DFT results

[rev-vdW-DF2] adsorbate-free wurtzite-structure ZnO(10-10), ordered monolayer of the alcohol C4H10O (R-OH → RO* + H*, R = butyl, H* on a surface anion), surface density 2.98 molecules per nm², 1 in each cell (remark: this kind of calculation missed its lab check): coating thickness t (highest atom of the surface before coating to highest atom of the monolayer, H ignored) = 3.4 angstrom